Simulation summary

ordered In0.75Ga0.25S (Pm, No. 6), neutral S monovacancy (V_S) (site 4 of 4), 32-atom cell, from the pure elements by HSE06 (remark: doubtful: it includes the strain energy of another functional's geometry) -> formation energy 2.43 eV
Ti2RuNiSb2 (I-42d) by PBEsol -> electron band mass 0.99 m0
NbCoTe2 (P3m1, No. 156), neutral Te monovacancy (V_Te) (4-fold site), 36-atom cell by HSE06 -> calculated largest spacing between adjacent energy levels near the Fermi level 0.857 eV, calculated gap between the highest occupied and lowest unoccupied levels 0.857 eV
UPt (R-3m, No. 166), (11-20)-oriented surface, 7.1 Å film by PBEsol+SOC -> WF 3.73 eV
A15 Nb3Si by HSE06 -> density of states within about 0.4 eV of the Fermi energy 0.885 states/eV per atom
InAuNiSn (C2/m, No. 12), (010)-oriented surface, 4.1 Å film by SOGGA -> density of states within about 0.2 eV of the Fermi energy 0.571 states/eV per atom
Sr2Cu2ZnO2S2 (I4/mmm, No. 139), (100)-oriented surface, 6.0 Å film by SevenNet-0 (machine-learned potential) -> surface energy γ 0.65 J/m²
Mg4ZrAg5 (P4/mmm, No. 123), (110)-oriented surface, 9.0 Å film by HSE06 (remark: doubtful) -> density of states within about 0.2 eV of the Fermi energy 0.497 states/eV per atom